DFT results

| Formula | Symmetry | System | Theory | S (300 K, doping 1e+18 cm⁻³) [μV/K] | S (300 K, doping 1e+19 cm⁻³) [μV/K] | S (300 K, doping 1e+20 cm⁻³) [μV/K] | S (300 K, doping 1e+21 cm⁻³) [μV/K] |
|---|---|---|---|---|---|---|---|
| Ag1 Mo2 O8 Y1 | C2/m, monoclinic | mobile electrons | r²SCAN+SOC | -652 | -454 | -266 | -105 |
| Ag1 La3 S7 Sn1 | P6$_3$, hexagonal | mobile electrons | r²SCAN+SOC | -652 | -454 | -262 | -80 |